First-principles data

compound	symmetry	functional	calculated band gap [eV]
Cr2AsO6	P42/mnm, No. 136	r2SCAN+U	0.00
yttrium oxycyanamide (Y2O2(CN2))	P-3m1, No. 164	r2SCAN	4.37
YScCl3 (yttrium scandium chloride)	C2/m, No. 12	HSEsol	1.18
ordered Mg0.8Cd0.2S	I-4, No. 82	HSEsol	3.90